DFT results

Q: What does r2SCAN meta-GGA give for a (101̄2) slab of Hf₂TiC₃ (space group P3̄m1)?
A: The r²SCAN adsorption energy of CO is -1.739 eV.

Q: What does r2SCAN meta-GGA give for a (112̄1) slab of HfPtAl (space group P6̄2m) (slab: large)?
A: The r²SCAN adsorption energy of CO is -2.004 eV.

Task: estimate the r2SCAN meta-GGA result for a (130) slab of TaIrZn (space group Cmcm).
Answer: r²SCAN adsorption energy of CO -1.93 eV

Q: What does r2SCAN meta-GGA give for Pd₁₃Si₂ (space group P1̄)?
A: The r²SCAN adsorption energy of CO is -2.229 eV.

Q: What does r2SCAN meta-GGA give for a (101̄4) slab of ThTaC₂ (space group R3̄m)?
A: The r²SCAN adsorption energy of CO is -1.925 eV.

Q: What does r2SCAN meta-GGA give for NbPt3 (space group P21/m)?
A: The r²SCAN adsorption energy of CO is -1.598 eV.

Q: What does r2SCAN meta-GGA give for a (100) slab of rock-salt titanium mononitride (slab: large)?
A: The r²SCAN adsorption energy of CO is -0.749 eV.

Q: What does r2SCAN meta-GGA give for a (010) slab of Rh₃B (space group Cmcm)?
A: The r²SCAN adsorption energy of CO is -2.102 eV.